Computed values

Task: estimate the r²SCAN+rVV10 result for hafnium titanium strontium oxide glass (Ti/(Hf+Ti+Sr) = 0.32, Sr/(Hf+Ti+Sr) = 0.17) (remark: a learned potential made the glass).
Answer: density 6.863 g/cm³, Young's modulus 109 GPa, mean coordination of the cations 6.28, mean bond length 2.157 Å and formation energy -3.57 eV/atom

Task: estimate the r²SCAN+rVV10 result for silicon magnesium aluminum calcium oxide glass (Mg/(Si+Mg+Al+Ca) = 0.23, Al/(Si+Mg+Al+Ca) = 0.21, Ca/(Si+Mg+Al+Ca) = 0.05) (remark: a learned potential made the glass).
Answer: density 2.757 g/cm³, Young's modulus 93.5 GPa, mean coordination of the cations 4.35, mean bond length 1.821 Å and formation energy -3.05 eV/atom

Q: What does r2SCAN give for amorphous Al oxynitride with 46% N (remark: a learned potential made the glass)?
A: The static dielectric constant is 9.50.

Q: What does r²SCAN+rVV10 give for Ge–Sb–Se–S glass (44 at.% Ge, 21 at.% Sb, 12 at.% Se and 23 at.% S) (remark: a learned potential made the glass)?
A: The density is 4.743 g/cm³, the Young's modulus is 39.7 GPa, the mean coordination is 3.13, the mean bond length is 2.512 Å and the formation energy is -0.0460 eV/atom.

Q: What does r2SCAN give for In–Ge–Te glass (20 at.% In, 24 at.% Ge and 56 at.% Te) (remark: a learned potential made the glass)?
A: The static dielectric constant is 25.1.

Task: estimate the r²SCAN+rVV10 result for Ge–Te–Se glass (34 at.% Ge, 25 at.% Te and 41 at.% Se) (remark: a learned potential made the glass).
Answer: density 4.762 g/cm³, Young's modulus 20.5 GPa, mean coordination 2.70, mean bond length 2.492 Å and formation energy -0.0967 eV/atom

Task: estimate the r2SCAN result for aluminum hafnium oxide glass (Hf/(Al+Hf) = 0.35) (remark: a learned potential made the glass).
Answer: static dielectric constant 12.3

Task: estimate the r²SCAN with HSE06's shift result for Ge–Sb–Te–Se glass (17 at.% Ge, 25 at.% Sb, 37 at.% Te and 21 at.% Se) (remark: a learned potential made the glass).
Answer: refractive index at 1550 nm 4.297